Calculated properties

Task: estimate the HSE06 + spin-orbit coupling result for conduction electrons in monoclinic La₂SiO₅ (lanthanum oxyorthosilicate) (C2/c, monoclinic).
Answer: (PF/τ)_max (300 K) 2.9 ×10¹⁰ W/(m K² s), (PF/τ)_max (600 K) 7.6 ×10¹⁰ W/(m K² s) and (PF/τ)_max (900 K) 11 ×10¹⁰ W/(m K² s)

Task: estimate the r2SCAN and r2SCAN+rVV10 result for monoclinic Pb₂Te₃ (C2/c, monoclinic).
Answer: total (electronic + ionic) dielectric constant 77.4

Q: What does r2SCAN + spin-orbit coupling give for conduction electrons in α-bismuth tetratitanate?
A: The Seebeck coefficient (1e+18 cm⁻³ doping, 600 K) is -682 μV K⁻¹, the Seebeck coefficient (1e+19 cm⁻³ doping, 600 K) is -484 μV K⁻¹, the Seebeck coefficient (1e+20 cm⁻³ doping, 600 K) is -288 μV K⁻¹ and the Seebeck coefficient (1e+21 cm⁻³ doping, 600 K) is -105 μV K⁻¹.

Task: estimate the r2SCAN + spin-orbit coupling result for holes in CsDyS2 (P63/mmc).
Answer: Seebeck coefficient (1e+18 cm⁻³ doping, 300 K) 576 μV K⁻¹, Seebeck coefficient (1e+19 cm⁻³ doping, 300 K) 378 μV K⁻¹, Seebeck coefficient (1e+20 cm⁻³ doping, 300 K) 190 μV K⁻¹ and Seebeck coefficient (1e+21 cm⁻³ doping, 300 K) 65 μV K⁻¹

Q: What does r2SCAN+rVV10 and r2SCAN give for rock-salt CsCl (Fm-3m)?
A: The vibrational frequency with the highest IR intensity is 110 cm⁻¹, the band strength A of the most intense IR absorption is 160 km/mol, the total infrared absorption intensity is 160 km/mol and the highest LO frequency of the IR-active modes is 161 cm⁻¹.
In experiments on CsCl (CsCl type, Pm-3m), the zone-centre LO phonon is 165 cm⁻¹ (infrared reflectivity oscillator fit).

Task: estimate the r2SCAN result for Mg(HSeO3)2 (P21/c) (at 300 K).
Answer: median mean free path (MFP) of heat-conducting phonons 24 nm, thermal-conductivity-weighted median phonon group velocity 2.6 km/s and median lifetime of heat-carrying phonons 8.4 ps

Q: What does HSE06 + spin-orbit coupling give for conduction electrons in rhombohedral Rh₃InSnSe₂ (R3̄m, rhombohedral)?
A: The Seebeck coefficient (1e+18 cm⁻³ doping, 900 K) is -20 μV K⁻¹, the Seebeck coefficient (1e+19 cm⁻³ doping, 900 K) is -20 μV K⁻¹, the Seebeck coefficient (1e+20 cm⁻³ doping, 900 K) is -26 μV K⁻¹ and the Seebeck coefficient (1e+21 cm⁻³ doping, 900 K) is -56 μV K⁻¹.

Task: estimate the r2SCAN + spin-orbit coupling result for conduction electrons in orthorhombic zirconium(IV) nitride.
Answer: Seebeck coefficient (1e+18 cm⁻³ doping, 600 K) -702 μV K⁻¹, Seebeck coefficient (1e+19 cm⁻³ doping, 600 K) -503 μV K⁻¹, Seebeck coefficient (1e+20 cm⁻³ doping, 600 K) -304 μV K⁻¹ and Seebeck coefficient (1e+21 cm⁻³ doping, 600 K) -102 μV K⁻¹